DFT results

When a neutral Sb-on-P antisite defect (next to 4 In) in In<sub>4</sub>GaP<sub>3</sub>Sb<sub>2</sub> in I-4m2, no. 119 (30-atom cell, μ<sub>i</sub> = μ<sub>i</sub>(pure element)) is calculated with DFT-PBEsol, the defect formation enthalpy ΔH<sub>f</sub> is 0.30 eV.
When a neutral missing Ir atom in Ca<sub>2</sub>IrAgC in P4/mmm, no. 123 (30-atom cell, μ<sub>i</sub> = μ<sub>i</sub>(pure element)) is calculated with r²SCAN+SOC (remark: doubtful: it includes the strain energy of another functional's geometry), the defect formation enthalpy ΔH<sub>f</sub> is 3.83 eV.
When a neutral Tl-on-K antisite defect in KTlS in P2<sub>1</sub>/m, no. 11 (36-atom cell, μ<sub>i</sub> = μ<sub>i</sub>(pure element)) is calculated with DFT-r2SCAN, the defect formation enthalpy ΔH<sub>f</sub> is 1.49 eV.
When a neutral Se-on-Pb antisite defect (next to 2 S, 1 Se and 3 Te) in Pb<sub>5</sub>S<sub>2</sub>SeTe<sub>2</sub> in C2/m, no. 12 (30-atom cell, μ<sub>i</sub> = μ<sub>i</sub>(pure element)) is calculated with rSCAN (remark: doubtful: it includes the strain energy of another functional's geometry), the defect formation enthalpy ΔH<sub>f</sub> is 2.12 eV.
We ran r²SCAN+D3(BJ) on a neutral Sc-on-Mg antisite defect in MgScTiS<sub>4</sub> in Imma, no. 74 (28-atom cell, μ<sub>i</sub> = μ<sub>i</sub>(pure element)) (remark: doubtful: it includes the strain energy of another functional's geometry) and found that its defect formation enthalpy ΔH<sub>f</sub> is -0.74 eV.
We ran DFT-PBEsol on a neutral Ni-on-Cu antisite defect (next to 8 Al, 5 Cu and 1 Ni) in PtNi<sub>2</sub>Cu<sub>3</sub>Al<sub>6</sub> in P4mm, no. 99 (48-atom cell, μ<sub>i</sub> = μ<sub>i</sub>(pure element)) and found that its defect formation enthalpy ΔH<sub>f</sub> is -1.08 eV.
When a neutral In$_\text{Al}$ center in ordered In$_{0.25}$Ga$_{0.25}$Al$_{0.5}$N in I$\bar{4}$2m, tetragonal (vs. pure elements, 40 atoms/cell) is calculated with DFT-r2SCAN, the defect formation enthalpy ΔH<sub>f</sub> is 3.22 eV.
When a neutral missing O atom (2-fold site) in Sb<sub>3</sub>O<sub>4</sub>Cl in P2/c, no. 13 (32-atom cell, μ<sub>i</sub> = μ<sub>i</sub>(pure element)) is calculated with SevenNet-l3i5 (machine-learned potential), the defect formation enthalpy ΔH<sub>f</sub> is 3.50 eV.
We ran PET-MAD-S 1.6 (machine-learned potential) on a neutral Au vacancy in BaCaAu2Sb2 in P-3m1 (24-atom cell, from the pure elements) and found that its defect formation enthalpy ΔH<sub>f</sub> is 0.93 eV.
When a neutral missing Al atom (next to 9 Al and 3 Ni) in NiCuAl<sub>2</sub> in Cm, no. 8 (36-atom cell, μ<sub>i</sub> = μ<sub>i</sub>(pure element)) is calculated with MACE-MPA-0 (machine-learned potential), the defect formation enthalpy ΔH<sub>f</sub> is 1.29 eV.
When a neutral missing vanadium atom (site 1 of 5) in V<sub>11</sub>Mo in Immm, no. 71 (Mo-rich environment, 24 atoms per supercell) is calculated with DFT-PBEsol, the defect formation enthalpy ΔH<sub>f</sub> is 2.87 eV.
When a neutral Pt vacancy (next to 1 P) in Y2Pt6P in C2/m (36-atom cell, from the pure elements) is calculated with DFT-HSE06 (remark: doubtful: it includes the strain energy of another functional's geometry), the defect formation enthalpy ΔH<sub>f</sub> is 1.99 eV.
We ran GAM on a neutral missing In atom in InGa<sub>3</sub>As<sub>4</sub> in P3m1, no. 156 (32-atom cell, μ<sub>i</sub> = μ<sub>i</sub>(pure element)) (remark: doubtful: it includes the strain energy of another functional's geometry) and found that its defect formation enthalpy ΔH<sub>f</sub> is 1.38 eV.
When a neutral Sn-on-Pt antisite defect in SnPt<sub>2</sub>S<sub>2</sub>Se<sub>4</sub> in C2/m, no. 12 (27-atom cell, μ<sub>i</sub> = μ<sub>i</sub>(pure element)) is calculated with MACE-MPA-0 (machine-learned potential) (remark: doubtful: it includes the strain energy of another functional's geometry), the defect formation enthalpy ΔH<sub>f</sub> is 0.30 eV.
We ran SevenNet-0+D3(BJ) (machine-learned potential) on a neutral N vacancy in Zr2N2O in I4/mmm (25-atom cell, from the pure elements) and found that its defect formation enthalpy ΔH<sub>f</sub> is 4.13 eV.
We ran rev-vdW-DF2 on a neutral missing C atom in HfZr<sub>3</sub>CN<sub>3</sub> in P4mm, no. 99 (32-atom cell, μ<sub>i</sub> = μ<sub>i</sub>(pure element)) (remark: doubtful: it includes the strain energy of another functional's geometry) and found that its defect formation enthalpy ΔH<sub>f</sub> is 1.74 eV.
When a neutral Cd-on-Te antisite defect (next to 1 Cd and 3 Zn) in Cd<sub>2</sub>Zn<sub>2</sub>Se<sub>3</sub>Te in Pm, no. 6 (32-atom cell, μ<sub>i</sub> = μ<sub>i</sub>(pure element)) is calculated with DFT-r2SCAN, the defect formation enthalpy ΔH<sub>f</sub> is 3.28 eV.
When a neutral Zn-on-Pd antisite defect (site 1 of 7) in Pd<sub>14</sub>ZnAs in Amm2, no. 38 (32-atom cell, μ<sub>i</sub> = μ<sub>i</sub>(pure element)) is calculated with DFT-HSE06 (remark: doubtful: it includes the strain energy of another functional's geometry), the defect formation enthalpy ΔH<sub>f</sub> is -1.77 eV.
We ran DFT-HSE06 on a neutral N-on-C antisite defect in Nb<sub>2</sub>CN in P-6m2, no. 187 (32-atom cell, μ<sub>i</sub> = μ<sub>i</sub>(pure element)) (remark: doubtful: it includes the strain energy of another functional's geometry) and found that its defect formation enthalpy ΔH<sub>f</sub> is -1.35 eV.
When a neutral missing Al atom (site 3 of 3) in TiRh<sub>4</sub>Al<sub>5</sub> in P4/mmm, no. 123 (40-atom cell, μ<sub>i</sub> = μ<sub>i</sub>(pure element)) is calculated with DFT-r2SCAN, the defect formation enthalpy ΔH<sub>f</sub> is 2.87 eV.
We ran TM on a neutral Pd vacancy (4-fold site) in Y2IrPd3Ga4 in P-4m2 (30-atom cell, from the pure elements) (remark: doubtful: it includes the strain energy of another functional's geometry) and found that its defect formation enthalpy ΔH<sub>f</sub> is 1.65 eV.
When the neutral Li self-interstitial in Li<sub>2</sub>SrSnSe<sub>4</sub> in I-42m, no. 121 (32-atom cell, μ<sub>i</sub> = μ<sub>i</sub>(pure element)) is calculated with PET-MAD-S 1.6 (machine-learned potential), the defect formation enthalpy ΔH<sub>f</sub> is -0.84 eV.
We ran PET-MAD-S 1.6 (machine-learned potential) on a neutral Ga-on-Al antisite defect in CoGa<sub>4</sub>Al in I4/mcm, no. 140 (24-atom cell, μ<sub>i</sub> = μ<sub>i</sub>(pure element)) and found that its defect formation enthalpy ΔH<sub>f</sub> is 0.24 eV.
When a neutral Hf-on-Fe antisite defect (site 2 of 3) in Hf<sub>6</sub>Fe<sub>5</sub>Ni in Immm, no. 71 (24-atom cell, μ<sub>i</sub> = μ<sub>i</sub>(pure element)) is calculated with DFT-HSE06 (remark: doubtful: it includes the strain energy of another functional's geometry), the defect formation enthalpy ΔH<sub>f</sub> is 3.35 eV.